Sc5Pb4 [C2/m] was studied in DFT (r2SCAN), where its mean density of states in a window of roughly ±0.2 eV centred on EF equals 0.676 states/eV per atom, its Hill shear modulus equals 34.67 GPa, its aggregate Young's modulus Y (VRH) equals 88.46 GPa, its ν_VRH equals 0.276, its polycrystalline longitudinal sound velocity equals 3.741 km/s and its transverse elastic wave velocity in the polycrystal equals 2.082 km/s. Within SOGGA, Ti4CoPd [P4/mmm, tetragonal] is found to have a mean density of states in a window of roughly ±0.2 eV centred on EF of 0.767 states/eV per atom, a spin polarization ratio near the Fermi energy of 2.90 % and a largest local spin magnetic moment μ_spin of 0.493 μ_B. Within rSCAN, La2Cu2Au3 [C2/m, monoclinic] (P = 1 GPa) is found to have a mean density of states in a window of roughly ±0.2 eV centred on EF of 0.552 states/eV per atom. Within DFT (r2SCAN), CeNiAl2 [Cmcm, orthorhombic] is found to have a mean density of states in a window of roughly ±0.2 eV centred on EF of 1.618 states/eV per atom, a spin polarization ratio near the Fermi energy of 69.35 % and a largest local spin magnetic moment μ_spin of 0.759 μ_B. ZrTiIr [Imma] (+1% biaxial strain in the (001) plane, other dimensions held) was studied in DFT (r2SCAN), where its mean density of states in a window of roughly ±0.2 eV centred on EF equals 0.714 states/eV per atom, its strain energy equals 3.833 meV per atom and its average of the two in-plane principal stresses (tension taken as positive) equals 3.814 GPa. TiCo2PtAl2 [Amm2, orthorhombic] (at the lattice parameters of TiCo2NiAl2) was studied in DFT (PBEsol), where its mean density of states in a window of roughly ±0.2 eV centred on EF equals 0.737 states/eV per atom, its spin polarization ratio near the Fermi energy equals -9.41 % and its largest local spin magnetic moment μ_spin equals 0.200 μ_B. Pt5RuZn4 [P4/mmm, tetragonal] was studied in DFT (r2SCAN), where its mean density of states in a window of roughly ±0.2 eV centred on EF equals 0.495 states/eV per atom. TiRe2S4Se2 [P3m1, trigonal] was studied in vdW-DF3-opt2, where its mean density of states in a window of roughly ±0.2 eV centred on EF equals 0.587 states/eV per atom. CrB-type VB was studied in DFT (PBEsol), where its mean density of states in a window of roughly ±0.2 eV centred on EF equals 0.304 states/eV per atom and its mean Fermi speed equals 4.055 10⁵ m/s. alpha-ThSi2-type LaSi2 was studied in v2-sregTM, where its mean density of states in a window of roughly ±0.2 eV centred on EF equals 0.500 states/eV per atom. CuSiS2Se [C2/m] was studied in OFR2, where its mean density of states in a window of roughly ±0.2 eV centred on EF equals 0.601 states/eV per atom. Within DFT (PBEsol), Co5Al [P4/mmm] (on the lattice of Pt5Al) is found to have a mean density of states in a window of roughly ±0.2 eV centred on EF of 1.383 states/eV per atom, a spin polarization ratio near the Fermi energy of -73.23 % and a largest local spin magnetic moment μ_spin of 1.906 μ_B. Pd5Cu3 [P4/mmm, tetragonal] ([100], [001] shear strain component = +1.5%) was studied in r2SCAN+SOC, where its mean density of states in a window of roughly ±0.2 eV centred on EF equals 0.916 states/eV per atom. CdGa2 [I4/mmm, tetragonal] was studied in DFT-LDA (remark: doubtful), where its mean density of states in a window of roughly ±0.2 eV centred on EF equals 0.395 states/eV per atom and its mean Fermi speed equals 12.32 10⁵ m/s. AlCo [Pnma, orthorhombic] was studied in DFT (r2SCAN), where its mean density of states in a window of roughly ±0.2 eV centred on EF equals 0.852 states/eV per atom. Al3BiTe2 [I4/mmm, tetragonal] (at the lattice parameters of In3BiTe2) was studied in DFT (r2SCAN), where its mean density of states in a window of roughly ±0.2 eV centred on EF equals 0.385 states/eV per atom. Within DFT (PBEsol), Fe2Co3 [P3m1] (-1% uniaxial strain along [0001]) (remark: doubtful) is found to have a mean density of states in a window of roughly ±0.2 eV centred on EF of 1.250 states/eV per atom and a spin polarization ratio near the Fermi energy of -40.66 %. La2Ir4GaGe3 [P-4m2, tetragonal] (at the lattice parameters of La2Ir4GaSi3) was studied in r2SCAN+SOC, where its mean density of states in a window of roughly ±0.2 eV centred on EF equals 0.522 states/eV per atom. Mn5Pb2Al [I4/mmm, tetragonal] was studied in DFT (r2SCAN), where its mean density of states in a window of roughly ±0.2 eV centred on EF equals 0.484 states/eV per atom, its spin polarization ratio near the Fermi energy equals -27.50 % and its largest local spin magnetic moment μ_spin equals 3.943 μ_B. Mg6Pd2AlGa [Pmm2, orthorhombic] (ε = +1% along [010], all other strain components zero) was studied in HSE12s, where its mean density of states in a window of roughly ±0.2 eV centred on EF equals 0.314 states/eV per atom and its applied uniaxial stress (σ > 0 for tension) equals 0.973 GPa. Sr2Ga2Bi [Cmmm, orthorhombic] (biaxially strained by +1% in the (001) plane) was studied in r2SCAN+SOC, where its mean density of states in a window of roughly ±0.2 eV centred on EF equals 0.507 states/eV per atom, its strain energy equals 0.884 meV per atom and its average of the two in-plane principal stresses (tension taken as positive) equals 0.680 GPa. Within PBEsol+SOC, Fe3Cu [P4/mmm, tetragonal] (at the lattice parameters of Fe3Ir) is found to have a mean density of states in a window of roughly ±0.2 eV centred on EF of 0.802 states/eV per atom, a largest local spin magnetic moment μ_spin of 2.584 μ_B and a maximum absolute local orbital moment of 0.051 μ_B. Within WC, orthorhombic SrCuO2 (uniaxial strain ∥ [001]: -2.4%) is found to have a mean density of states in a window of roughly ±0.2 eV centred on EF of 0.172 states/eV per atom, a strain energy of 5.349 meV per atom and an applied uniaxial stress (σ > 0 for tension) of -5.115 GPa. LaFeSn2 [Cmcm, orthorhombic] was studied in DFT (r2SCAN), where its mean density of states in a window of roughly ±0.2 eV centred on EF equals 0.526 states/eV per atom, its spin polarization ratio near the Fermi energy equals -41.17 % and its largest local spin magnetic moment μ_spin equals 2.632 μ_B. Ni7Ge [P-6m2, hexagonal] (biaxially strained by +3.6% in the (0001) plane) was studied in PBEsol+SOC, where its mean density of states in a window of roughly ±0.2 eV centred on EF equals 1.582 states/eV per atom, its largest local spin magnetic moment μ_spin equals 0.624 μ_B and its maximum absolute local orbital moment equals 0.079 μ_B. Within HSE12, PtNi3Si2 [P-6m2, hexagonal] is found to have a mean density of states in a window of roughly ±0.2 eV centred on EF of 0.287 states/eV per atom. Nb6FePd [Pm-3, cubic] was studied in BEEF-vdW, where its mean density of states in a window of roughly ±0.2 eV centred on EF equals 0.865 states/eV per atom, its Hill shear modulus equals 77.40 GPa, its aggregate Young's modulus Y (VRH) equals 204.2 GPa, its second-order elastic constant C11 equals 357.9 GPa, its second-order elastic constant C12 equals 103.0 GPa and its second-order elastic constant C44 equals 54.77 GPa. In2Se [Fmm2, orthorhombic] was studied in DFT (PBEsol), where its mean density of states in a window of roughly ±0.2 eV centred on EF equals 0.350 states/eV per atom and its mean Fermi speed equals 7.064 10⁵ m/s. Ti2CoNi [I4/mmm, tetragonal] (at the lattice parameters of Ti2CoAl) was studied in DFT (r2SCAN), where its mean density of states in a window of roughly ±0.2 eV centred on EF equals 1.467 states/eV per atom. Ir5Ni3 [I-4m2, tetragonal] (biaxially strained by -1.6% in the (001) plane) was studied in r2SCAN+rVV10, where its mean density of states in a window of roughly ±0.2 eV centred on EF equals 1.455 states/eV per atom. Within hybrid DFT (HSE06), Sc2C [P-3m1, trigonal] (P = 4 GPa) is found to have a mean density of states in a window of roughly ±0.2 eV centred on EF of 0.489 states/eV per atom and a mean Fermi speed of 2.713 10⁵ m/s. Os4Rh5 [I4/mmm, tetragonal] (at the lattice parameters of Os4Pt5) was studied in DFT (r2SCAN), where its mean density of states in a window of roughly ±0.2 eV centred on EF equals 0.850 states/eV per atom, its Hill shear modulus equals 160.9 GPa, its aggregate Young's modulus Y (VRH) equals 393.7 GPa, its second-order elastic constant C11 equals 444.7 GPa, its second-order elastic constant C12 equals 103.3 GPa and its second-order elastic constant C13 equals 154.5 GPa.